DFT results

Task: estimate the r2SCAN meta-GGA result for HfMn$_2$O$_6$ [P$\bar{3}$1m, No. 162] (remark: not the ground state).
Answer: harmonic mean of the directional hole effective masses 1.568 m_e and maximum local spin moment 2.608 μB

Task: estimate the DFT (PBEsol) result for TiRuAl$_2$ [F$\bar{4}$3m, No. 216] ((001) biaxial strain, ε = +2.4%).
Answer: E(ε) − E(0) 4.764 meV per atom and average in-plane stress (tensile positive) 2.460 GPa

Task: estimate the PET-OMat-S (machine-learned potential) result for YTi$_2$Ir$_2$ [Fmmm, No. 69].
Answer: cell volume per atom 19.4 Å³ per atom

Task: estimate the MACE-MPA-0 (machine-learned potential) result for Ca$_4$Sc$_6$O$_{13}$ [I$\bar{4}$3m, No. 217].
Answer: VRH shear modulus G 16.92 GPa, Hill Young's modulus E$_H$ 46.80 GPa, elastic constant C$_{11}$ 86.12 GPa, elastic constant C$_{12}$ 57.05 GPa, elastic constant C$_{44}$ 18.72 GPa and ν$_{VRH}$ 0.383